Calculations on interstitial Cd in diamond cubic Si in Fd-3m (charge +2, atom: Cd with 10 Si at 2.53 to 2.82 Å, part of the defect) with r2SCAN ΔSCF (remark: such values missed their lab check, which had only other elements; one k-point can split like atoms by about 0.3 eV; less sure, as charge may have moved towards the hole) yield a Cd 3d core-level binding energy shift relative to substitutional Cd on the Si site in charge state -2 of 3.27 eV and a final-state relaxation contribution to the Cd 3d BE shift (reference: Cd on the Si sublattice at charge -2) of 0.19 eV.